Formula, Theory, Remark, Result
orthorhombic PbZrO3(100) with a cubic RuSi(110) overlayer, r²SCAN+rVV10, -, work of separation 1.34 J/m²; smallest cross-interface atomic separation 1.61 Å; interface dipole Δ 1.21 eV
Ag(111)/scheelite-type LiYF4(112), r²SCAN+rVV10, this method failed a lab check: a work of adhesion's change between two substrates, work of separation 0.400 J/m²; W_adh (upper limit 2 × metal surface energy) 0.397 J/m²; contact angle 133 degrees
"β-SiB3(110) with a fcc Pt(100) overlayer, coincidence cell 2", r²SCAN+rVV10, this method failed a lab check: work of separation, work of separation 4.19 J/m²
monoclinic BiVO4(110) with a monoclinic ZnV2O6(001) overlayer, r²SCAN+rVV10, -, work of separation 0.777 J/m²; smallest cross-interface atomic separation 1.94 Å; interface dipole Δ 1.09 eV